gaseous LaCl3(SMe2)⁻ (doublet, anion of: trichloro(dimethyl sulfide)lanthanum) was studied in ωB97X-D3(BJ), where its maximum Hirshfeld spin population ρ_s(Cl) equals 0.02 and its Hirshfeld spin population on the dimethyl sulfide ligand equals 0.12.

Within ωB97X-D3(BJ), gaseous AlCl2(dmae)⁻ (doublet, anion of: dichloro(2-dimethylaminoethoxo)aluminium) (remark: the ion is at best metastable) is found to have a maximum Hirshfeld spin population ρ_s(Cl) of 0.10 and a Hirshfeld spin population on the 2-dimethylaminoethoxo ligand of 0.18.

Within ωB97X-D3(BJ), gaseous SiCl3(OAc)⁻ (doublet, anion of: (acetato)trichlorosilane) is found to have a maximum Hirshfeld spin population ρ_s(Cl) of 0.02 and a Hirshfeld spin population on the acetato ligand of 0.94.

Within ωB97X-D3(BJ), gaseous SnCl2(PMe3)⁻ (doublet, anion of: dichloro(trimethylphosphine)tin) is found to have a maximum Hirshfeld spin population ρ_s(Cl) of 0.05 and a Hirshfeld spin population of coordinated trimethylphosphine of 0.12.

gaseous MoCl2(OH)⁻ (quintet, anion of: dichloro(hydroxo)molybdenum) was studied in ωB97X-D3(BJ), where its maximum Hirshfeld spin population ρ_s(Cl) equals 0.14 and its Hirshfeld spin population of the OH ligand equals 0.14.

gaseous BCl2(OSiH3)⁺ (doublet, cation of: dichloro(siloxy)borane) was studied in ωB97X-D3(BJ), where its maximum Hirshfeld spin population ρ_s(Cl) equals 0.40 and its Hirshfeld spin population on the siloxo ligand equals 0.57.

gaseous SnCl3(OSiH3)⁻ (doublet, anion of: trichloro(siloxo)tin) was studied in ωB97X-D3(BJ), where its maximum Hirshfeld spin population ρ_s(Cl) equals 0.22 and its Hirshfeld spin population on the siloxo ligand equals 0.03.

gaseous ZrCl3(OSiH3)⁺ (doublet, cation of: trichloro(siloxo)zirconium) was studied in ωB97X-D3(BJ), where its maximum Hirshfeld spin population ρ_s(Cl) equals 0.50 and its Hirshfeld spin population on the siloxo ligand equals 0.00.

gaseous HfCl4(NHMe2)⁻ (doublet, anion of: tetrachloro(dimethylamine)hafnium) was studied in ωB97X-D3(BJ), where its maximum Hirshfeld spin population ρ_s(Cl) equals 0.07 and its Hirshfeld spin population on the dimethylamine ligand equals 0.07.

gaseous TiCl3(OAc)⁺ (doublet, cation of: (acetato)trichlorotitanium) was studied in ωB97X-D3(BJ), where its maximum Hirshfeld spin population ρ_s(Cl) equals 0.50 and its Hirshfeld spin population on the acetato ligand equals 0.00.

Within ωB97X-D3(BJ), gaseous WCl2Br⁻ (quintet, anion of: bromodichlorotungsten) is found to have a maximum Hirshfeld spin population ρ_s(Cl) of 0.17 and a Hirshfeld spin population on the Br atom of 0.17.

gaseous VCl3(NMe2) (name: trichloro(dimethylamido)vanadium) was studied in ωB97X-D3(BJ), where its maximum Hirshfeld spin population ρ_s(Cl) equals 0.03 and its spin population (Hirshfeld) on N(CH3)2 equals -0.13.

Within ωB97X-D3(BJ), gaseous ZrCl3(O2CH)⁺ (doublet, cation of: trichloro(formato)zirconium) is found to have a maximum Hirshfeld spin population ρ_s(Cl) of 0.50 and a Hirshfeld spin population on the formato ligand of 0.00.

gaseous TaCl4(OMe)⁺ (doublet, cation of: tetrachloro(methoxo)tantalum) was studied in ωB97X-D3(BJ), where its maximum Hirshfeld spin population ρ_s(Cl) equals 0.50 and its integrated spin density on the MeO moiety (Hirshfeld partitioning) equals 0.00.

gaseous HfCl4(OMe2)⁻ (doublet, anion of: tetrachloro(dimethyl ether)hafnium) was studied in ωB97X-D3(BJ), where its maximum Hirshfeld spin population ρ_s(Cl) equals 0.07 and its Hirshfeld spin population on the dimethyl ether ligand equals 0.07.

Within ωB97X-D3(BJ), gaseous GeCl3(OMe)⁻ (doublet, anion of: trichloro(methoxy)germane) is found to have a maximum Hirshfeld spin population ρ_s(Cl) of 0.23 and an integrated spin density on the MeO moiety (Hirshfeld partitioning) of 0.04.

Within ωB97X-D3(BJ), gaseous SnCl3(NiPr2)⁻ (doublet, anion of: trichloro(diisopropylamido)tin) is found to have a maximum Hirshfeld spin population ρ_s(Cl) of 0.18 and a Hirshfeld spin population on the diisopropylamido ligand of 0.09.

gaseous TaCl4(NMe2)⁺ (doublet, cation of: tetrachloro(dimethylamido)tantalum) was studied in ωB97X-D3(BJ), where its maximum Hirshfeld spin population ρ_s(Cl) equals 0.06 and its spin population (Hirshfeld) on N(CH3)2 equals 0.90.

Within ωB97X-D3(BJ), gaseous WCl5(NH2)⁻ (doublet, anion of: amidopentachlorotungsten) is found to have a maximum Hirshfeld spin population ρ_s(Cl) of 0.07 and a spin population of the amido fragment from Hirshfeld analysis of 0.02.

gaseous (SiCl3)2O⁻ (doublet, anion of: hexachlorodisiloxane) was studied in ωB97X-D3(BJ), where its maximum Hirshfeld spin population ρ_s(Cl) equals 0.19, its lowest Hirshfeld spin population among the silicon atoms equals 0.01, its maximum Hirshfeld spin population ρ_s(Si) equals 0.53 and its Hirshfeld spin population on the O atom equals 0.02.

gaseous MoCl3(PMe3)⁻ (quintet, anion of: trichloro(trimethylphosphine)molybdenum) was studied in ωB97X-D3(BJ), where its maximum Hirshfeld spin population ρ_s(Cl) equals 0.13 and its Hirshfeld spin population of coordinated trimethylphosphine equals 0.19.

gaseous GaCl2(OSiH3)⁺ (doublet, cation of: dichloro(siloxo)gallium) was studied in ωB97X-D3(BJ), where its maximum Hirshfeld spin population ρ_s(Cl) equals 0.36 and its Hirshfeld spin population on the siloxo ligand equals 0.62.

gaseous AlCl2(dmp)⁻ (doublet, anion of: dichloro(3-dimethylaminopropyl)aluminium) was studied in ωB97X-D3(BJ) (remark: the ion is at best metastable), where its maximum Hirshfeld spin population ρ_s(Cl) equals 0.09 and its Hirshfeld spin population on the 3-dimethylaminopropyl ligand equals 0.20.

Within ωB97X-D3(BJ), gaseous MoFCl3⁺ (doublet, cation of: trichlorofluoromolybdenum) is found to have a maximum Hirshfeld spin population ρ_s(Cl) of 0.09.

Within ωB97X-D3(BJ), gaseous GaCl3(NHMe2)⁻ (doublet, anion of: trichloro(dimethylamine)gallium) is found to have a maximum Hirshfeld spin population ρ_s(Cl) of 0.16 and a Hirshfeld spin population on the dimethylamine ligand of 0.03.